Simulation summary

PBEsol predicts that a (0001)-oriented surface of rhombohedral Lu2 S3 (R3̄c, No. 167) (9.0 Å thick) has an ionisation energy of 7.03 eV.
PBE+D4 predicts that a (001)-oriented surface of monoclinic Mg2 Si2 Zn1 (P2/c, No. 13) (6.7 Å thick) (remark: doubtful: it includes the strain energy of another functional's geometry) has a specific surface energy of 0.97 J/m^2.
PBEsol gives a (010)-oriented surface of monoclinic Al1 B3 Cr1 (Cm, No. 8) (8.8 Å thick) (remark: doubtful) a work function of 4.41 eV.
When bulk Pt0.5Ni0.5 (alloy, disordered fcc, Fm-3m) is measured, the band gap is 0 eV (a metal, no gap). LDA (VWN) gives a (110)-oriented surface of L10 NiPt (9.6 Å thick) a calculated electronic band gap of 0.00 eV.
PBEsol gives monoclinic As2 Ni1 (C2/c, No. 15) a min. internuclear distance of 2.284 Å.
PBE predicts that a (112̄0)-oriented slab of O1 Ti1 (with a thickness of about 8 Å) has an average DOS within approximately ±0.2 eV of the Fermi level of 0.758 states/eV per atom.
EAM (force field) gives hexagonal Fe1 Ni2 Pt1 (P6̄m2, No. 187) an atomic volume of 11.8 A^3/atom.
r2SCAN predicts that In_{Cu} in hexagonal Al1 Cu1 (P6̄m2, No. 187) (site fraction 1/18) (remark: doubtful) has a substitution energy E_sub of 2.01 eV.
r2SCAN predicts that S_{C} (site 3 of 5) in monoclinic C5 Ge1 Si6 (Cm, No. 8) (site fraction 1/15) has a substitution energy E_sub of 1.35 eV.
r2SCAN+rVV10 gives orthorhombic FeB₄ an average DOS within approximately ±0.2 eV of the Fermi level of 0.346 states/eV per atom.
r2SCAN+D3(BJ) gives monoclinic Ge1 S1 Se5 Sn2 (Cm, No. 8) an a of 19.33 Å, a cell parameter along the b axis of 3.726 Å, a cell parameter along the c axis of 6.174 Å, a density of 5.505 g/cm³, a mean nearest-neighbour (NN) spacing of 2.589 Å and a cell angle beta (conventional cell) of 90.18 °.
PBE gives a (110)-oriented surface of orthorhombic Fe1 Mn1 Ni2 (Pmmm, No. 47) (8.3 Å thick) a calculated electronic band gap of 0.00 eV.
HSE06 gives neutral V_{O} (site 1 of 3) in orthorhombic Cr3 Li1 O8 (Pnnm, No. 58) (48-atom simulation cell) (remark: not the ground state) a calculated HOMO-LUMO energy gap ΔE_HL of 1.897 eV, a cell spin magnetic moment of 14 μ_B and a largest single-site spin moment (m_max) of 2.386 μ_B.
rev-vdW-DF2 predicts that As_{Se} (site 3 of 3) in trigonal S1 Se3 W2 (P3m1, No. 156) (16.7% As doping) has an a of 3.247 Å, a cell parameter along the c axis of 12.96 Å, a mean distance between the dopant and its 3 nearest neighbours of 2.621 Å and a ΔV_atom/V_atom of -1.009 %.
PBE predicts that As_{Ge} in monoclinic Ge1 Si5 (P2/m, No. 10) (site fraction 1/4) has an a of 6.762 Å, a cell parameter along the b axis of 3.906 Å, a cell parameter along the c axis of 9.516 Å, a mean distance between the dopant and its 4 nearest neighbours of 2.458 Å and a ΔV_atom/V_atom of -0.320 %.
r2SCAN predicts that Zr₂CSn MAX phase has an average DOS within approximately ±0.4 eV of the Fermi level of 0.357 states/eV per atom.